First-principles data

- VSn₃S₄Te₄ (C2): PBEsol+DMFT largest paramagnetic-state d-shell local moment at long times 1.061 μ_B, highest instantaneous on-site magnetic moment of the d electrons 2.034 μ_B, mass enhancement m*/m 1.710
- C₇H₃F₂As (P2₁/m), at 2 gigapascals: HSE06+D3 maximum distance from As to its first-shell neighbors 1.653 Å, relative volume change -15.50 %
- MgZn₅S₄Te₂ (R3): PET-OMat-S (machine-learned potential) incompressibility 55 GPa
- NbCo₂Al (P4/mmm): rSCAN atomic volume 12.5 Å3/atom
- Ru₇Co (Fm-3m), biaxially strained by +0.8% in the (001) plane: PET-OMat-S (machine-learned potential) atomic volume 13.5 Å3/atom
- Pd₅Ag₂Cu₂Sn₃ (Imm2), under uniaxial strain of -2.4% in the [001] direction: PBEsol atomic volume 15.8 Å3/atom
- La₂IrO₅ (I4/m), biaxially strained by -1.6% in the (100) plane: MACE-MPA-0 (machine-learned potential) strain-induced change in total energy 4.612 meV per atom, mean biaxial stress (tension positive) -3.146 GPa
- Ag₂ZnGa₂S₅ (Cm), biaxially strained by -1% in the (001) plane: PBEsol me* 0.14 mₑ